Gd3Nb0.2Sb0.8O7 (#63), random solid solution by HSE06 → computed bandgap 4.61 eV
BClO7Tm4 (#14), Cl-on-O antisite, site 4e at 0.18 0.12 0.28 by r2SCAN with HSE06 band edges → zero-phonon line (ZPL) for hole capture at q = 0 5.58 eV, Franck–Condon shift for hole capture at charge 0 1.26 eV, average phonon energy ⟨ħω⟩ for hole trapping at a defect of charge 0 54 meV, Huang–Rhys factor (lower bound) for hole capture in the 0 charge state 23.6, classical barrier for nonradiative hole capture in charge state 0 3.70 eV, emission maximum assuming radiative hole capture by a center of charge 0 4.32 eV
wolframite-type GaTaO4 (P2/c), interstitial O, in the growth that favours it most by r2SCAN with HSE06 band edges → charge-state +2 formation energy (E_F at the VB maximum) 1.38 eV, charge-state +1 formation energy (E_F at the VB maximum) 2.26 eV, charge-state 0 formation energy (E_F at the VB maximum) 3.35 eV, charge-state -1 formation energy (E_F at the VB maximum) 6.56 eV, charge-state -2 formation energy (E_F at the VB maximum) 9.26 eV
BaZnMo2O8 (P-3m1), (10-10) surface, ending in O (out of MoO2) over MoO (out of MoO2) and 2 O by r²SCAN → surface energy σ 0.48 J m-2
O11Se2V2 (#15), O-site C, site 8f at 0.24 0.15 0.28 by HSE06 (remark: further charges may be stable) → (+2/+4) transition level above the valence band 1.31 eV, (+2/+4) transition level below the conduction band 2.42 eV, (+1/+2) double donor level above the valence band 2.37 eV, (+1/+2) double donor level below the conduction band 1.37 eV
ordered CuIn0.5Al0.5Te2 (#82), In-site Sn by r2SCAN+rVV10 with HSE06 band edges → (0/+1) donor level above the valence band 0.80 eV, (0/+1) donor level below the conduction band 0.75 eV, (−1/0) acceptor level above the valence band 1.17 eV, (−1/0) acceptor level below the conduction band 0.38 eV
B2 TiRu (Pm-3m), (100) surface, ending in half a plane of Ru over Ti by r²SCAN → out-of-plane displacement of outer ruthenium atoms (positive away from the slab centre) -0.27 Å
BaLu2O4 (Pnma), (100) surface, ending in half a plane of Ba over O, from the bulk band edges by r²SCAN → ionization potential 2.98 eV
S4UZr (#12) by r2SCAN+rVV10 → monolayer work function 5.33 eV, M_tot (monolayer) 2 μB per formula unit, out-of-plane distance between a layer's outermost nuclei 2.83 Å, layer strain upon isolation from the bulk -0.2 %, interlayer spacing in the crystal 5.85 Å, shortest distance between atoms in adjacent layers 3.74 Å
Cu3InTe4Ti (#11), Ti vacancy by r2SCAN+rVV10 with HSE06 band edges (remark: further charges may be stable; By its imaginary polar vibration the perfect crystal would distort at 0 K, and these numbers are for the undistorted form) → (−2/0) transition level above the valence band 0.30 eV, (−2/0) transition level below the conduction band 0.65 eV, (−4/−2) transition level above the valence band 0.74 eV, (−4/−2) transition level below the conduction band 0.21 eV
theta-aluminum(III) oxide, Al-site Si by HSE06 (remark: shallow levels aren't counted) → most positive stable charge state 1 e, min. stable charge state -1 e
Ag2La2O2SeTe (#99), Ag vacancy, in the growth that favours it most by r2SCAN with HSE06 band edges (remark: further charges may be stable) → charge-state 0 formation energy (E_F at the VB maximum) 0.61 eV, charge-state -1 formation energy (E_F at the VB maximum) 0.70 eV
Y2Mn2Si2C (C2/m), (100) surface, ending in Si over Mn by r²SCAN → workfunction 4.24 eV
scheelite-type hafnium germanate, Ge self-interstitial by r2SCAN with HSE06 band edges (remark: further charges may be stable) → zero-phonon line (ZPL) for hole capture at q = 0 3.89 eV, Franck–Condon shift for hole capture at charge 0 1.61 eV, average phonon energy ⟨ħω⟩ for hole trapping at a defect of charge 0 47 meV, Huang–Rhys factor (lower bound) for hole capture in the 0 charge state 34.4, classical barrier for nonradiative hole capture in charge state 0 0.81 eV, emission maximum assuming radiative hole capture by a center of charge 0 2.28 eV
Y3Ga5O12 (Ia-3d), (100) surface, ending in half a plane of YGa over 2 O by r²SCAN → surface energy γ̄ (mean of top and bottom surfaces) 1.67 J m-2, filled surface-state level above E_v 1.42 eV, bulk CBM minus lowest unoccupied surface-state energy 1.85 eV, average isotropic surface stress (positive = tensile) 1.2 N/m
rubidium chlorochromate (001) (#14), top layer O, then O, from the bulk band edges by HSE06 → ionization potential 8.52 eV
Ag2GeMgS4 (#82), Ge vacancy, in the growth that favours it most by r2SCAN with HSE06 band edges → charge-state -4 formation energy (E_F at the VB maximum) 10.87 eV
AgAuBa2P2 (10-12) (#187), top layer AuP, then 2 Ba by r2SCAN+rVV10 → workfunction 2.98 eV
Ba3Al2Sn2 (Immm), Al and Sn on each other's sites, charge: 0 by r²SCAN → close anti-site pair energy 0.62 eV
F6TiV (210) (#225), top layer F (out of TiVF4), then half a layer of F, TiVF3 (out of TiVF4) and 2 F, from the bulk band edges by HSE06 → ionization potential 5.86 eV
Ag3AuS2 (02-21) (#155), top layer S, then Ag, from the bulk band edges by r²SCAN → ionization potential 5.76 eV
cadmium diarsenide (100) (#98), top layer half a layer of Cd, then As by r2SCAN+rVV10 → surface energy σ 0.79 J m-2
H8IrO8Sr2 (010) (#14), top layer H, then O by r²SCAN → out-of-plane displacement of outer hydrogen atoms (positive away from the slab centre) 0.41 Å
wurtz-stannite CdCu2S4Si, Cd vacancy by r2SCAN with HSE06 band edges (remark: further charges may be stable) → (−2/−1) double acceptor level above the valence band 0.40 eV, (−2/−1) double acceptor level below the conduction band 1.93 eV
Bi2SnZr6 (10-10) (#189), top layer Zr, then Bi by r²SCAN → mean tensile surface stress (τ_11 + τ_22)/2 1.1 N/m
P10Zn7 (#43), P-site N, site 16b at 0.04 0.44 0.86 by HSE06 → (−2/0) transition level above the valence band 2.10 eV, (−2/0) transition level below the conduction band 0.01 eV
zirconium selenite (010) (#14), top layer O, then O by r²SCAN → surface energy σ 0.36 J m-2
AlGaInSb3 (#44), Ga-on-In antisite, in the growth that favours it most by r2SCAN+rVV10 with HSE06 band edges → midgap formation energy 0.01 eV
NaCl-type manganese mononitride, dilute limit of Bi doping by r²SCAN (remark: it replaces Mn) → E_sol at the solubility limit 5.34 eV, solute-induced volume change 18.5 Å³ per solute atom
hafnon (hafnium(IV) silicate), Si-site Ti by DD-RSH-CAM (remark: further charges may be stable) → zero-phonon line (ZPL) for hole capture at q = -1 6.11 eV, Franck–Condon shift for hole capture at charge -1 1.33 eV, average phonon energy ⟨ħω⟩ for hole trapping at a defect of charge -1 93 meV, Huang–Rhys factor (lower bound) for hole capture in the -1 charge state 14.2, classical barrier for nonradiative hole capture in charge state -1 4.32 eV, emission maximum assuming radiative hole capture by a center of charge -1 4.79 eV
Sr4MgZn (P4/mmm), (100) surface, ending in half a plane of Sr2Mg over Sr2Zn by r²SCAN → mean tensile surface stress (τ_11 + τ_22)/2 0.0 N/m
Nb2Pd3Se8 (#55), Nb-site Mo, in the growth that favours it most by r2SCAN with HSE06 band edges (remark: further charges may be stable) → midgap formation energy 0.30 eV